Relaxed structures from a DFT study of Be on Al's site in AlN (P63mc)

They can include metastable forms, forms that only their symmetry keeps from distorting, and reference structures, such as a clean host or a free molecule. Many lattices were held, and may come from another functional. Learned potentials proposed many of the starting structures, and made any amorphous part.

A supercell with the defect (35 Al, 1 Be and 36 N atoms, net moment 1 μB), relaxed in r2SCAN:
72
Lattice="-7.7678 -2.6908 -4.9789 7.7678 2.6908 -4.9789 4.6607 -8.0725 4.9789" pbc="T T T"
N -1.552 -0.89 -8.057
N 1.54 -0.907 -8.055
Al -0.024 -1.826 -7.474
N 1.558 -4.485 -5.571
N 4.663 -4.484 -5.567
N -3.11 -1.789 -5.569
N 0.004 -1.789 -5.569
N 3.109 -1.794 -5.565
N 4.664 0.896 -5.567
N -1.555 -4.485 -5.329
Al 1.554 -6.278 -4.978
Al 4.662 -6.276 -4.974
Al -3.156 -3.561 -4.971
Al 0.047 -3.561 -4.972
Al 3.112 -3.589 -4.978
Al -1.553 -0.897 -4.979
Al 1.559 -0.893 -4.977
Al 4.667 -0.899 -4.973
Al 6.215 1.796 -4.975
N -4.68 -6.283 -3.075
N -1.556 -6.29 -3.071
N 1.553 -6.278 -3.078
N 4.666 -6.26 -3.075
N 7.761 -6.264 -3.076
N -3.119 -3.582 -3.071
N 0.006 -3.585 -3.073
N 3.106 -3.589 -3.08
N 6.215 -3.509 -3.069
N -1.549 -0.897 -3.078
N 1.572 -0.901 -3.076
N 4.729 -0.935 -3.068
N 7.7 -0.935 -3.068
Be 6.214 -1.794 -2.889
Al -3.122 -7.18 -2.485
Al 0.009 -7.187 -2.485
Al 3.113 -7.17 -2.49
Al 6.21 -7.176 -2.491
Al -4.675 -4.49 -2.484
Al -1.556 -4.485 -2.497
Al 1.56 -4.487 -2.483
Al 4.679 -4.447 -2.494
Al 7.748 -4.449 -2.495
Al -3.111 -1.78 -2.485
Al 0.009 -1.788 -2.485
Al 3.149 -1.797 -2.495
Al 9.277 -1.798 -2.496
Al 4.686 0.864 -2.495
N -1.554 -9.867 -0.586
N 0 -7.173 -0.588
N 3.106 -7.177 -0.589
N 6.216 -7.175 -0.589
N -1.554 -4.484 -0.602
N 1.552 -4.485 -0.586
N 4.656 -4.488 -0.59
N 7.77 -4.49 -0.59
N 10.876 -4.483 -0.587
N -0.002 -1.795 -0.588
N 3.101 -1.795 -0.591
Al -0.003 -8.963 0.002
Al -1.553 -6.272 0.006
Al 1.554 -6.279 0.004
Al 4.658 -6.283 -0.002
Al 7.773 -6.285 0.001
Al -0.005 -3.59 0.007
Al 3.104 -3.588 0.004
Al 6.214 -3.642 0.009
Al 1.547 -0.899 0.002
N 1.555 -6.281 1.901
N 4.664 -6.282 1.9
N 7.782 -6.293 1.902
Al 3.106 -7.174 2.491
Al 6.222 -7.179 2.491

A supercell with the defect (35 Al, 1 Be and 36 N atoms, net moment 1 μB), relaxed in HSE06:
72
Lattice="-7.7678 -2.6908 -4.9789 7.7678 2.6908 -4.9789 4.6607 -8.0725 4.9789" pbc="T T T"
N -1.552 -0.89 -8.057
N 1.54 -0.907 -8.055
Al -0.024 -1.827 -7.475
N 1.557 -4.485 -5.572
N 4.662 -4.484 -5.566
N -3.11 -1.789 -5.569
N 0.004 -1.789 -5.57
N 3.108 -1.794 -5.564
N 4.664 0.896 -5.566
N -1.555 -4.485 -5.32
Al 1.554 -6.278 -4.978
Al 4.662 -6.276 -4.974
Al -3.16 -3.558 -4.967
Al 0.051 -3.558 -4.968
Al 3.112 -3.589 -4.978
Al -1.553 -0.897 -4.979
Al 1.559 -0.892 -4.978
Al 4.666 -0.899 -4.973
Al 6.215 1.796 -4.975
N -4.68 -6.283 -3.075
N -1.556 -6.29 -3.069
N 1.553 -6.278 -3.078
N 4.667 -6.259 -3.074
N 7.761 -6.263 -3.076
N -3.119 -3.582 -3.07
N 0.006 -3.585 -3.071
N 3.105 -3.589 -3.08
N 6.215 -3.506 -3.069
N -1.549 -0.897 -3.077
N 1.573 -0.901 -3.076
N 4.732 -0.937 -3.069
N 7.697 -0.936 -3.069
Be 6.214 -1.794 -2.907
Al -3.122 -7.18 -2.485
Al 0.009 -7.187 -2.485
Al 3.113 -7.17 -2.49
Al 6.21 -7.176 -2.491
Al -4.674 -4.49 -2.484
Al -1.556 -4.485 -2.494
Al 1.56 -4.487 -2.483
Al 4.68 -4.446 -2.496
Al 7.747 -4.448 -2.496
Al -3.111 -1.78 -2.485
Al 0.009 -1.788 -2.485
Al 3.151 -1.797 -2.497
Al 9.276 -1.798 -2.497
Al 4.687 0.863 -2.496
N -1.554 -9.867 -0.586
N 0 -7.173 -0.587
N 3.106 -7.177 -0.589
N 6.216 -7.174 -0.589
N -1.554 -4.484 -0.6
N 1.552 -4.485 -0.585
N 4.656 -4.487 -0.59
N 7.77 -4.49 -0.59
N 10.876 -4.483 -0.586
N -0.002 -1.795 -0.587
N 3.101 -1.795 -0.592
Al -0.003 -8.962 0.002
Al -1.553 -6.273 0.005
Al 1.554 -6.279 0.004
Al 4.658 -6.283 -0.003
Al 7.774 -6.285 0.001
Al -0.005 -3.59 0.006
Al 3.104 -3.588 0.004
Al 6.213 -3.648 0.012
Al 1.546 -0.899 0.001
N 1.555 -6.281 1.901
N 4.664 -6.281 1.9
N 7.782 -6.293 1.902
Al 3.106 -7.174 2.491
Al 6.222 -7.179 2.49

A supercell with the defect (35 Al, 1 Be and 36 N atoms, net moment 1 μB), relaxed in PBEsol:
72
Lattice="-7.7678 -2.6908 -4.9789 7.7678 2.6908 -4.9789 4.6607 -8.0725 4.9789" pbc="T T T"
N -1.551 -0.889 -8.057
N 1.54 -0.906 -8.054
Al -0.023 -1.823 -7.473
N 1.561 -4.486 -5.572
N 4.666 -4.481 -5.565
N -3.11 -1.785 -5.569
N 0.005 -1.786 -5.569
N 3.112 -1.793 -5.564
N 4.664 0.893 -5.565
N -1.554 -4.485 -5.394
Al 1.554 -6.278 -4.978
Al 4.663 -6.275 -4.975
Al -3.143 -3.567 -4.99
Al 0.035 -3.568 -4.991
Al 3.112 -3.588 -4.978
Al -1.552 -0.896 -4.979
Al 1.56 -0.893 -4.978
Al 4.674 -0.903 -4.964
Al 6.215 1.795 -4.976
N -4.68 -6.283 -3.075
N -1.557 -6.288 -3.08
N 1.553 -6.279 -3.077
N 4.667 -6.259 -3.074
N 7.761 -6.264 -3.075
N -3.118 -3.583 -3.081
N 0.003 -3.586 -3.083
N 3.104 -3.59 -3.079
N 6.214 -3.504 -3.053
N -1.549 -0.897 -3.076
N 1.573 -0.902 -3.076
N 4.733 -0.938 -3.053
N 7.695 -0.937 -3.053
Be 6.214 -1.794 -2.805
Al -3.121 -7.178 -2.488
Al 0.006 -7.186 -2.488
Al 3.113 -7.169 -2.491
Al 6.21 -7.176 -2.491
Al -4.672 -4.49 -2.487
Al -1.557 -4.485 -2.505
Al 1.557 -4.487 -2.486
Al 7.75 -4.451 -2.493
Al 4.677 -4.449 -2.492
Al -3.11 -1.783 -2.488
Al 0.008 -1.791 -2.488
Al 3.146 -1.799 -2.493
Al 9.28 -1.799 -2.495
Al 4.685 0.867 -2.493
N -1.554 -9.868 -0.586
N -0.004 -7.172 -0.586
N 3.106 -7.176 -0.589
N 6.216 -7.174 -0.588
N -1.554 -4.484 -0.608
N 1.548 -4.484 -0.584
N 4.653 -4.489 -0.589
N 7.773 -4.492 -0.59
N 10.877 -4.483 -0.586
N -0.002 -1.798 -0.586
N 3.099 -1.796 -0.591
Al -0.003 -8.963 0.002
Al -1.553 -6.264 0.014
Al 1.553 -6.279 0.003
Al 4.659 -6.282 -0.002
Al 7.773 -6.284 0.001
Al -0.013 -3.594 0.015
Al 3.102 -3.587 0.003
Al 6.213 -3.629 -0.01
Al 1.548 -0.9 0.002
N 1.556 -6.282 1.9
N 4.665 -6.281 1.902
N 7.782 -6.293 1.903
Al 3.107 -7.174 2.491
Al 6.222 -7.18 2.491

A supercell with the defect (35 Al, 1 Be and 36 N atoms, net moment 1 μB), relaxed in RPBE:
72
Lattice="-7.7678 -2.6908 -4.9789 7.7678 2.6908 -4.9789 4.6607 -8.0725 4.9789" pbc="T T T"
N -1.551 -0.889 -8.057
N 1.54 -0.907 -8.054
Al -0.023 -1.824 -7.473
N 1.561 -4.487 -5.572
N 4.666 -4.482 -5.565
N -3.11 -1.785 -5.569
N 0.005 -1.786 -5.569
N 3.112 -1.793 -5.563
N 4.664 0.892 -5.565
N -1.554 -4.485 -5.391
Al 1.554 -6.279 -4.978
Al 4.663 -6.275 -4.975
Al -3.146 -3.566 -4.988
Al 0.038 -3.566 -4.99
Al 3.112 -3.588 -4.978
Al -1.552 -0.896 -4.979
Al 1.56 -0.893 -4.978
Al 4.673 -0.903 -4.964
Al 6.215 1.795 -4.976
N -4.681 -6.283 -3.074
N -1.557 -6.288 -3.08
N 1.553 -6.279 -3.077
N 4.667 -6.258 -3.074
N 7.761 -6.264 -3.074
N -3.118 -3.583 -3.08
N 0.003 -3.586 -3.082
N 3.103 -3.59 -3.079
N 6.214 -3.501 -3.052
N -1.549 -0.897 -3.076
N 1.573 -0.902 -3.075
N 4.736 -0.939 -3.051
N 7.692 -0.939 -3.052
Be 6.214 -1.794 -2.821
Al -3.121 -7.178 -2.488
Al 0.006 -7.186 -2.488
Al 3.113 -7.169 -2.491
Al 6.21 -7.176 -2.491
Al -4.672 -4.49 -2.486
Al -1.557 -4.485 -2.503
Al 1.556 -4.487 -2.485
Al 7.75 -4.45 -2.494
Al 4.677 -4.448 -2.493
Al -3.11 -1.783 -2.487
Al 0.009 -1.791 -2.488
Al 3.147 -1.798 -2.494
Al 9.279 -1.799 -2.496
Al 4.686 0.866 -2.494
N -1.554 -9.868 -0.585
N -0.004 -7.171 -0.586
N 3.106 -7.175 -0.589
N 6.216 -7.174 -0.588
N -1.554 -4.484 -0.607
N 1.548 -4.484 -0.584
N 4.652 -4.488 -0.589
N 7.773 -4.491 -0.59
N 10.877 -4.483 -0.586
N -0.002 -1.798 -0.586
N 3.099 -1.796 -0.591
Al -0.003 -8.963 0.002
Al -1.553 -6.265 0.015
Al 1.553 -6.279 0.003
Al 4.659 -6.282 -0.002
Al 7.773 -6.285 0.001
Al -0.012 -3.594 0.016
Al 3.102 -3.588 0.004
Al 6.213 -3.631 -0.009
Al 1.548 -0.9 0.002
N 1.556 -6.282 1.901
N 4.665 -6.281 1.902
N 7.782 -6.293 1.904
Al 3.107 -7.174 2.491
Al 6.222 -7.18 2.491
